Calculated properties

Task: estimate the DFT (PBEsol) result for cubic Ag₃NaSe₄Zr in #215 (under biaxial strain of -1% in the (111) plane).
Answer: lowest ω_opt(Γ) (< 0 if imaginary) 38.37 cm-1, mean electronic dielectric constant ε∞ 6.031 and static refractive index n(0) averaged over directions 2.456

Task: estimate the DFT (PBEsol) result for orthorhombic AlBiGaP in #25.
Answer: lowest ω_opt(Γ) (< 0 if imaginary) 54.26 cm-1, κl,avg (300 K) 11.39 W/m·K and κl,avg (300 K, no isotope scattering) 11.45 W/m·K

Q: What does SevenNet-l3i5 (machine-learned potential) give for Hf3AuCu2 in P4/mmm?
A: The lowest ω_opt(Γ) (< 0 if imaginary) is 51.30 cm-1.

Task: estimate the Stillinger-Weber (force field) result for rhombohedral Hg₂S₂Te₃Zn₃ in #160 (under biaxial strain of +1% in the (10-10) plane).
Answer: lowest ω_opt(Γ) (< 0 if imaginary) 29.37 cm-1

Q: What does HSEsol give for orthorhombic BPd₂ in #58 (under uniaxial strain of +1% in the [001] direction)?
A: The lowest ω_opt(Γ) (< 0 if imaginary) is 105.8 cm-1.

Q: What does DFT (r2SCAN) give for rhombohedral CsIrSe₂ in #166 (using the CsIrS₂ cell parameters)?
A: The lowest ω_opt(Γ) (< 0 if imaginary) is 75.60 cm-1, the mean electronic dielectric constant ε∞ is 9.556 and the static refractive index n(0) averaged over directions is 3.091.

Q: What does DFT (PBEsol) give for K2NiF4-type Ba₂O₄Pb?
A: The lowest ω_opt(Γ) (< 0 if imaginary) is 64.55 cm-1, the mean electronic dielectric constant ε∞ is 5.141 and the static refractive index n(0) averaged over directions is 2.268.

Task: estimate the AM05 result for Heusler AlNi₂Ta (under biaxial strain of +1% in the (001) plane).
Answer: lowest ω_opt(Γ) (< 0 if imaginary) 127.6 cm-1